Relaxed structures from a DFT study of Al on Ga's site next to Zn on Ga's site in Ga2O3 (C2/m); on the Ga site with 6 O at 1.94 to 2.07 Å

They can include metastable forms, forms that only their symmetry keeps from distorting, and reference structures, such as a clean host or a free molecule. Many lattices were held, and may come from another functional. Learned potentials proposed many of the starting structures, and made any amorphous part.

A supercell with the defect (1 Al, 66 Ga, 102 O and 1 Zn atoms, charge -1), relaxed in r2SCAN:
170
Lattice="-3.3507 -4.5598 -11.2842 -1.3888 -12.1593 5.641 -10.8679 6.0797 -5.6454" pbc="T T T"
Ga -13.521 1.519 -15.267
O -13.05 -4.559 -13.494
O -13.046 -1.522 -13.495
O -13.054 1.515 -13.492
Ga -10.175 -3.038 -12.952
Ga -10.185 0.001 -12.949
O -9.18 -1.515 -12.666
O -9.179 -4.553 -12.646
Ga -13.399 -6.079 -12.334
Ga -13.404 -3.04 -12.332
Ga -13.419 -0.004 -12.334
O -11.513 -6.077 -11.646
O -5.384 -4.558 -11.638
O -11.513 -3.042 -11.65
O -11.525 0.001 -11.65
O -13.571 -7.603 -10.931
O -7.443 -6.079 -10.922
O -13.563 -4.562 -10.932
O -7.438 -3.034 -10.934
O -13.576 -1.519 -10.933
Ga -11.681 -10.635 -10.238
Ga -11.683 -7.603 -10.245
Ga -5.558 -6.08 -10.233
Ga -11.668 -4.565 -10.231
Ga -5.556 -3.039 -10.229
Ga -11.686 -1.518 -10.248
Ga -11.687 1.521 -10.246
O -9.782 -7.607 -9.95
O -3.645 -6.081 -9.919
O -9.758 -4.568 -9.896
O -9.782 -1.514 -9.941
O -9.777 1.521 -9.917
Ga -8.774 -9.104 -9.591
Ga -8.768 -6.102 -9.586
Ga -8.774 -3.03 -9.616
Ga -8.782 -0.002 -9.615
O -12.036 -12.159 -9.085
O -12.036 -9.119 -9.072
O -5.886 -7.61 -9.09
O -12.041 -6.096 -9.083
O -5.901 -4.561 -9.073
O -12.05 -3.034 -9.096
O -5.882 -1.506 -9.089
O -12.043 0.003 -9.086
O -12.054 3.037 -9.086
O -8.274 -6.252 -7.853
O -8.229 -2.954 -7.891
O -8.307 -12.15 -7.842
O -8.346 -9.079 -7.807
O -8.314 0.011 -7.844
Ga -5.436 -13.68 -7.307
Ga -5.436 -10.638 -7.306
Ga -11.546 -9.107 -7.299
Ga -5.468 -7.603 -7.305
Ga -11.548 -6.094 -7.305
Ga -5.457 -4.56 -7.284
Ga -11.573 -3.05 -7.316
Ga -5.444 -1.517 -7.308
Ga -11.568 -0.003 -7.31
Ga -11.575 3.038 -7.315
O -4.443 -12.158 -7.011
O -10.576 -10.644 -7.011
O -4.445 -9.116 -7.016
O -10.525 -7.605 -6.996
O -4.454 -6.09 -7.021
O -10.62 -4.563 -7.031
O -4.445 -3.038 -7.023
O -10.58 -1.522 -7.024
O -10.578 1.522 -7.02
O -10.579 4.556 -7.014
Zn -8.646 -4.584 -6.763
Ga -8.662 -13.674 -6.683
Ga -8.668 -10.623 -6.686
Al -8.663 -7.596 -6.662
Ga -2.542 -3.043 -6.689
Ga -8.659 -1.541 -6.689
Ga -8.666 1.52 -6.688
O -6.772 -13.673 -6.004
O -6.775 -10.64 -6.003
O -12.905 -9.121 -6.009
O -6.809 -7.636 -6.02
O -12.905 -6.097 -6.002
O -6.756 -1.491 -5.993
O -6.77 1.533 -6.005
O -6.721 -4.568 -5.938
O -8.832 -12.155 -5.282
O -8.839 -9.095 -5.307
O -8.822 -6.241 -5.276
O -2.712 -4.561 -5.286
O -8.813 -2.946 -5.252
O -2.71 -1.523 -5.284
O -8.827 0.023 -5.287
O -8.832 3.045 -5.289
Ga -6.937 -12.15 -4.606
Ga -6.943 -9.108 -4.608
Ga -13.08 -7.6 -4.601
Ga -6.967 -6.075 -4.619
Ga -6.96 -3.051 -4.606
Ga -6.937 -0.004 -4.603
Ga -6.938 3.041 -4.605
O -5.032 -15.198 -4.276
O -5.026 -12.153 -4.276
O -5.028 -9.124 -4.274
O -11.185 -7.607 -4.254
O -5.043 -6.087 -4.259
O -11.146 -4.567 -4.27
O -5.04 -3.035 -4.256
O -11.173 -1.518 -4.265
O -5.025 0.011 -4.27
O -11.16 1.514 -4.279
Ga -4.038 -13.676 -3.98
Ga -4.026 -10.637 -3.979
Ga -10.164 -9.116 -3.992
Ga -4.044 -7.599 -3.975
Ga -10.148 -6.098 -4.004
Ga -4.054 -4.561 -3.98
Ga -10.153 -3.036 -3.994
Ga -4.044 -1.518 -3.974
Ga -10.161 -0.006 -3.988
Ga -10.171 3.037 -3.985
O -7.296 -10.631 -3.446
O -7.266 -7.607 -3.434
O -7.331 -4.567 -3.426
O -7.272 -1.509 -3.43
O -7.289 1.524 -3.444
O -3.572 -13.682 -2.206
O -3.561 -10.639 -2.203
O -9.7 -9.118 -2.212
O -3.57 -7.599 -2.199
O -9.709 -6.085 -2.211
O -3.576 -4.559 -2.202
O -9.708 -3.038 -2.205
O -3.57 -1.516 -2.199
O -3.564 1.525 -2.202
Ga -6.826 -10.638 -1.671
Ga -6.82 -7.6 -1.663
Ga -6.832 -4.56 -1.664
Ga -6.818 -1.518 -1.659
O -5.826 -12.155 -1.38
O -5.826 -9.122 -1.365
O -5.833 -6.077 -1.357
O -11.963 -4.562 -1.371
O -5.83 -3.044 -1.376
Ga -10.056 -7.599 -1.053
Ga -10.054 -4.562 -1.057
Ga -3.92 -12.161 -1.046
Ga -3.92 -9.121 -1.04
Ga -3.927 -6.077 -1.04
Ga -3.928 -3.038 -1.036
Ga -3.922 0.003 -1.036
O -2.041 -9.111 -0.353
O -8.161 -7.597 -0.36
O -2.038 -6.076 -0.358
O -8.171 -4.567 -0.359
O -2.039 -3.041 -0.362
O -4.083 -10.639 0.357
O -4.093 -7.596 0.362
O -10.22 -6.082 0.356
O -4.094 -4.559 0.371
Ga -2.184 -10.643 1.038
Ga -2.204 -7.602 1.045
Ga -2.201 -4.564 1.041
O -6.417 -9.113 1.372
O -6.42 -6.068 1.385
Ga -5.417 -10.632 1.664
Ga -5.427 -7.59 1.668
O -2.565 -12.155 2.204
O -2.556 -9.125 2.204
O -2.566 -6.08 2.206
Ga -2.091 -12.161 3.976
